Calculated properties

[r²SCAN+rVV10] amorphous As0.37S0.32Ge0.31 (remark: a learned potential made the glass): electronic dielectric constant = 10.1, static dielectric constant = 15.5